{"compound": "Co4TaTi3", "space_group": "R-3m, #166", "method": "r2SCAN", "3d orbital population per Ti atom (occupied states)": 2.9, "normalized first moment of the occupied Ti 3d projected density of states about EF [eV]": -2.29, "5d orbital population per Ta atom (occupied states)": 4.2, "normalized first moment of the occupied Ta 5d projected density of states about EF [eV]": -2.77, "3d orbital population per Co atom (occupied states)": 7.8, "normalized first moment of the occupied Co 3d projected density of states about EF [eV]": -2.69}
{"compound": "CuSc6Sb2", "space_group": "P-62m, #189", "method": "r2SCAN", "5p orbital population per Sb atom (occupied states)": 4.1, "normalized first moment of the occupied Sb 5p projected density of states about EF [eV]": -3.46}
{"compound": "Ni5HfO4(BO3)2", "space_group": "Pnma", "method": "r²SCAN+U", "2p orbital population per O atom (occupied states)": 5.1, "O 2p-band center vs. VBM (occupied states) [eV]": -3.63}
{"compound": "ThSrS3", "space_group": "Pnma, #62", "method": "r²SCAN+rVV10", "6d orbital population per Th atom (occupied states)": 2.3, "5f orbital population per Th atom (occupied states)": 0.6, "Th 5f-band center vs. VBM (occupied states) [eV]": -1.41, "3p orbital population per S atom (occupied states)": 4.8, "S 3p-band center vs. VBM (occupied states) [eV]": -1.74}